Within LAK on r²SCAN geometries, MgZnO2(Pmc21):Hf_Zn 12.5%, 2.6×10²¹ cm⁻³ (ordered alloy supercell, periodic charge-neutral doping, pristine r2SCAN lattice constants, SOC not included) (remark: not checked against measurements; the host is distorted throughout the cell) is found to have a ΔEV on doping (host-core aligned) of -0.198 eV, a Bloch character retained by the valence band edge of 64 % and a Hf character of the VBM of 0.5 %.
The band of the antisymmetric C-H stretch of CH3 bonded to N (the highest in wavenumber of 3 such; one mode per cell) at the reacting site before the step O-H* + (O)2Hf(NEtMe)2* → (O)3Hf(NEtMe)* + HNEtMe (earlier: Hf(NEtMe)4 binds at O-H and loses NEtMe as HNEtMe, then the grafted group loses NEtMe as HNEtMe to another O-H) on amorphous SiO2 with 4.1 OH/nm² (supercell cross-section 1.5 nm²) was studied in rev-vdW-DF2 (remark: such values missed their lab check in r2SCAN+rVV10; one small patch, and a learned potential made the glass), where its band position (harmonic approximation) equals 3032 cm⁻¹.
Within transition-state theory on r²SCAN+rVV10, the reaction N-H* + TiBr4 → N-TiBr3* + HBr (first ligand exchange) on (0001)-oriented beta-Si3N4 with surface concentrations of 6.0 NH2/nm2 and 6.0 NH/nm2 (slab area 1.50 nm² per cell) (remark: this method missed its lab check on barriers; a lower path may exist) is found to have a log₁₀ of the barrier-crossing rate constant (s⁻¹) from an intermediate at 300 °C of 4.9 and a log₁₀ of the barrier-crossing rate constant (s⁻¹) from an intermediate at 400 °C of 6.0.
Within ωB97M-V/SMD//B3LYP-D4, the aqueous oxidation of the Si-Ge bond of SiH3-GeH3 (a cluster model of SiGe) by H2SO5 (3 further explicit waters, etchant at 1 mol/L, its parts already together, one-step oxidation) (remark: this method missed its lab check; ωB97M-V's barriers for Ge and SiGe are far above those from measured etch rates) is found to have an activation free energy at 25 °C (largest rise from the reactants or any earlier minimum) of 133.7 kJ mol⁻¹ and a common logarithm of the transition-state theory (TST) rate per bond per second with 1 molar pre-associated etchant at 25 °C of -10.6.
Within DFT (r2SCAN), monoclinic (P21/c) Hf0.25Zr0.75O2 with Ca on 6.25% of the cation sites and compensating vacancies on 3.12% of the O sites (stress-free, one quasi-random Zr23Hf7Ca2O62 cell) is found to have a mean static relative permittivity at constant strain of 19.1, a smallest principal component of the clamped static dielectric tensor of 16.1, an intermediate principal static dielectric constant at constant strain of 20.2 and a highest principal component of the static clamped-strain permittivity of 21.2.
Within HSE06 on r²SCAN geometries, ZnSe (F-43m) with I on 6.25% of the Se sites (1.4×10²¹ cm⁻³) (periodic array of neutral dopants, at the undoped r2SCAN lattice, no spin-orbit coupling) (remark: not checked against measurements) is found to have a rigid-band Fermi level above the CBM of the pristine host at the same electron density of 1.405 eV and a rigid-band density of states at the Fermi level of the undoped host at the same electron concentration of 5.7e+21 per eV per cm³.
gas-phase abstraction from Hf(CH3O)4 by atomic fluorine to form Hf(CH3O)3(HCHO) and HF was studied in transition-state theory with Eckart tunneling on PBE0-D3(BJ)//ωB97X-D3(BJ) (remark: not checked against measurements; in ωB97M-V at 300 °C it's limited by collisions, so only an upper bound; overstated, as the saddle lies below the reactants), where its log₁₀ of the rate coefficient in cm³ molecule⁻¹ s⁻¹ at 100 °C in the high-pressure limit equals -9.3, its log₁₀ of the rate coefficient in cm³ molecule⁻¹ s⁻¹ at 200 °C in the high-pressure limit equals -9.2, its log₁₀ of the rate coefficient in cm³ molecule⁻¹ s⁻¹ at 300 °C in the high-pressure limit equals -9.2 and its log₁₀ of the rate coefficient in cm³ molecule⁻¹ s⁻¹ at 400 °C in the high-pressure limit equals -9.2.
Within PBEsol on HSE06 geometries, Si_Al-V_N in AlN (charge +1, spin 1/2, about Cs symmetry, nucleus: Al with 3 N at 1.87 to 1.89 Å, 3.2 Å from the atom with the most spin) is found to have a ²⁷Al nuclear quadrupole coupling constant (NQCC) of 13.7 MHz and a net unpaired spin inside the atomic Voronoi polyhedron of 0.097 electrons.
Within HSE06 ΔSCF, an added O atom (bonded to 1 H at 0.97 Å and 2 Ga at 1.99 to 2.01 Å; 0.6 Å into the amorphous SiO2 from the interface at the Ga face (0001) of GaN) at a Ga dangling bond (backed by three N) with added OH (charge 0; 0.4 Å into the amorphous SiO2 from the interface at the Ga face (0001) of GaN) in a stack of SiO2 on the polar faces of GaN (remark: atoms' shifts narrowly missed their lab check; one small model of the interface) is found to have an O 1s chemical shift from the average binding energy in the bulk-like region of the amorphous SiO2 in the absence of the defect of -0.15 eV.
HI on Si-terminated Mo3Si(110) with 5.9 I atoms per nm² preadsorbed (cell cross-section 1.35 nm^2) was studied in RPBE//rev-vdW-DF2 (remark: the same calculation in rev-vdW-DF2 missed its lab check on clean surfaces; an adsorbed state may be short-lived; it binds differently on the clean surface), where its change in adsorbate binding energy from the clean surface (positive = weakened, negative = strengthened) equals 0.10 eV.
The band of the bend of OH bonded to two Zn (mixed with the bend of OH bonded to Ga and In; the lower in wavenumber of 2 such; one mode per cell) at the reacting site before the step O-H* + O-SiH2(NEt2)* → (O)2SiH2* + HNEt2 (earlier: SiH2(NEt2)2 binds at O-H and loses NEt2 as HNEt2) on amorphous InGaZnO4 with 6.9 OH/nm² (supercell cross-section 1.2 nm²) was studied in DFT (PBEsol) (remark: such values missed their lab check in r2SCAN+rVV10; one small patch, and a learned potential made the glass), where its band position (harmonic approximation) equals 732 cm⁻¹.
The reaction InCl3(g) → InCl2* + Cl* (dissociative adsorption; the two halves go to neighbouring atoms of two dimers in one row) at whichever two nearby dimer atoms give the lowest path (bare Ge and bare Ge) on clean germanium (001) surface with a 2×1 reconstruction (periodic surface cell, 2.56 nm²) was studied in r²SCAN+rVV10 (remark: the saddle may be that of another motion), where its zero-point energy correction to the activation energy from the adsorbed state equals -0.01 eV and its change in the transition-state energy on including ZPE, versus separated reactants equals 0.02 eV.